First-principles data

Rb3Y2InO6 (space group C2/m) was studied in DFT-r2SCAN, where its mean Bader charge (Rb) equals 0.81 e, its mean Bader charge (Y) equals 2.19 e, its mean Bader charge (In) equals 1.85 e and its mean Bader charge (O) equals -1.44 e.
Within r2SCAN+rVV10, MgI2 (space group R-3m) is found to have a mean Bader charge (Mg) of 1.68 e and a mean Bader charge (I) of -0.84 e.